Compound  Symmetry  Case  Method  Result
YPt2In  -  (010) film, about 9 Å thick (on the ordered crystal's own axes), with Cd for the outermost In  DFT-r2SCAN  electronic density of states near the Fermi level (within about 0.2 eV) 0.511 states/eV per atom
Ba3ZrCr2O9  P-3m1, no. 164  point defect V_O⁰ (next to 2 Cr), 30-atom cell  DFT-r2SCAN  mean radial shift ⟨Δr⟩ of the defect's first neighbours (negative if inward) 0.233 Å; greatest distance moved by any host atom 0.233 Å